First-principles data

[r2SCAN meta-GGA] RuLa2Ba (R-3m, #166): minimum La–Ru interatomic distance = 2.85 Å, smallest barium–barium separation d_min = 4.23 Å
[r2SCAN+rVV10] Fd-3m La2Zr2O7 (110)/R3m Sb2TeSe2 (0001) interface: interfacial dipole energy = -0.06 eV
[r2SCAN meta-GGA] PdLaBa2 (P4/nmm, #129): spin polarization at the Fermi level = 8 %
[r2SCAN meta-GGA] Ga3AuV12 (Pmmm, #47): principal component of the electric field gradient at the gold site = 4.56 ×10²¹ V/m², η of the EFG at Au = 0.85, magnitude of the Au quadrupole coupling constant = 60.4 MHz, highest Au NQR frequency = 33.6 MHz